First-principles data

Task: estimate the DFT (r2SCAN) result for Ni5AgSn2 in Amm2.
Answer: theoretical density 9.827 g/cm3, mean nearest-neighbour distance 2.577 Å, cell parameter a 4.315 Å, lattice parameter b 5.476 Å, c lattice constant 9.135 Å and avg. NN distance at the Ag site (12 neighbors) 2.689 Å

Q: What does MACE-MPA-0 (machine-learned potential) give for Mg2LaGdSc4Pt4 in C2/m?
A: The Voigt–Reuss–Hill shear modulus is 28.82 GPa, the Young's modulus (Voigt–Reuss–Hill average) is 75.91 GPa, the maximum zone-centre phonon frequency ω_max of the modelled cell is 267.9 1/cm, the ΔH_mix relative to MgLaSc2Pt2 (P-3m1) and MgGdSc2Pt2 (P-3m1) is 1.689 meV/atom, the isotropic Poisson ratio (VRH) is 0.317 and the polycrystalline longitudinal elastic wave velocity v_l is 3.587 km/s.

Q: What does hybrid DFT (HSE06) give for Pb5SnS4Se2 in P-3m1 (biaxially strained by +2.4% in the (11-20) plane, cell otherwise fixed)?
A: The computed band gap is 0.7 eV.

Q: What does rVV10 give for Na3Ca3AsSb2 in P-62m?
A: The elastic-constant Debye temperature T_D is 292.9 K.

Q: What does PET-OMat-S (machine-learned potential) give for Mg2CuAu4 in I4/mmm?
A: The volume is 18 Å³/atom.

Task: estimate the DFT (PBEsol) result for Ca3SeC3 in P-6m2 (+1% biaxial strain in the (0001) plane).
Answer: E_strained − E_unstrained 1.766 meV/atom and ⟨σ_∥⟩ (tension positive) 1.645 GPa

Task: estimate the DFT (r2SCAN) result for ZnSiN2 in R3m (at 3 GPa).
Answer: volume 10 Å³/atom

Q: What does DFT (PBEsol) give for In2Ga4P3Sb3 in P3m1?
A: The lowest optical phonon frequency at Γ (imaginary shown as negative) is 26.51 1/cm, the average κ_L at 300 K is 6.165 W m⁻¹ K⁻¹, the in-plane (⊥ c) lattice thermal conductivity at 300 K is 7.507 W m⁻¹ K⁻¹ and the average κ_L at 300 K (isotopically pure) is 6.225 W m⁻¹ K⁻¹.

Q: What does BEEF-vdW give for CuNiGe3O8 in Cm?
A: The net magnetic moment μ is 0.2 Bohr magnetons per atom.

Q: What does PET-MAD-S 1.6 (machine-learned potential) give for magnesium hexafluorostannate in Fm-3m?
A: The K_0 is 81 GPa.

Task: estimate the MGGAC result for ordered Sn0.8Si0.2S0.8Se1.2 in P3m1.
Answer: average electron effective mass 0.56 m0

Q: What does TM give for AsP in P-3m1 (under 4 GPa)?
A: The density of states N(E) averaged over approximately E_F ± 0.2 eV is 0.161 states/eV per atom and the ⟨v_F⟩ is 8.370 10⁵ m/s.

Q: What does OFR2 give for Ni7Au in Fm-3m?
A: The net magnetic moment μ is 0.5 Bohr magnetons per atom.

Task: estimate the MACE-MPA-0 (machine-learned potential) result for WCo2Cu in I4/mmm (remark: without LO-TO splitting).
Answer: highest Γ-point phonon frequency 242 1/cm

Q: What does hybrid DFT (HSE06) give for CsO3Cl in R3m?
A: The computed minimum direct band gap is 7.311 eV.

Q: What does AM05 give for Zr2MoC2N in P-3m1 (remark: doubtful: it includes the strain energy of another functional's geometry)?
A: The formation energy per atom is -0.9 eV/atom.